Simulation summary

Crystal, Symmetry, Case, Functional, Remark, Result
bare Ru(0001), -, "P atom (bonded to 3 O and C) of intact adsorbed BuPO3H2, coverage 0.63 per nm²", r2SCAN on r2SCAN+rVV10 geometries, -, "Bader charge of P (ground state) 3.46 e; Bader charge of P (with the core hole, counting its charge) 2.74 e; adsorbate's gain of Bader electrons with the core hole (which overstates the charge transfer) 0.41"
bare m-ZrO2(-111) surface, -, "P atom (bonded to 3 H, and to Zr of the surface) of intact adsorbed PH3, coverage 0.75 per nm²", r2SCAN on r2SCAN+rVV10 geometries, -, "Bader charge of P (ground state) 1.43 e; Bader charge of P (with the core hole, counting its charge) 0.27 e; adsorbate's gain of Bader electrons with the core hole (which overstates the charge transfer) 0.19"
cubic GaP, -, "complex of a Si dopant on a Ga site and a Si dopant on a Ga site, charge 0", r²SCAN, -, Bader charge of P (one atom 1.8 Å from the defect's centre) -1.22 e; Bader charge of P (mean over 2 atoms 2.6 Å from the defect's centre) -1.02 e; Bader charge of Ga (mean over 2 atoms 3.3 Å from the defect's centre) 0.80 e; Bader charge of P (mean over 2 atoms 3.3 Å from the defect's centre) -1.02 e; Bader charge of P (one atom 3.6 Å from the defect's centre) -0.77 e; Bader charge of P (one atom 3.9 Å from the defect's centre) -0.80 e
Co, "P6_3/mmc, hexagonal", "P at an interstitial site, ferromagnetic, most stable site, P next to 8 Co", RPBE, -, Bader charge of P -0.29 e; Bader volume of P 11.3 Å³; magnetic moment of P 0.04 μB; change in total magnetic moment from the perfect crystal -2.8 μB
clean (110) surface of In0.5Ga0.5As, -, "P atom (bonded to 3 H, and to Ga of the surface) of intact adsorbed PH3, coverage 0.69 per nm²", r2SCAN on r2SCAN+rVV10 geometries, the alloy is an ordered stand-in, "Bader charge of P (ground state) 1.46 e; Bader charge of P (with the core hole, counting its charge) 0.19 e; adsorbate's gain of Bader electrons with the core hole (which overstates the charge transfer) 0.42"
WC, "P-6m2, hexagonal", "bound P–vacancy pair, with the vacancy on the W site,, P next to 3 C and 1 W", r²SCAN, -, Bader charge of P 0.90 e; Bader volume of P 10.7 Å³
phosphorus interstitial in amorphous Ta4N, -, "relaxed from the largest voids, mean over sites", r²SCAN, a learned potential made the glass, Bader charge of P (at rest) -1.57 e; Bader volume of P (at rest) 17.7 Å³; magnetic moment of P (at rest) 0 μB; distance from P to its nearest atom (at rest) 2.48 Å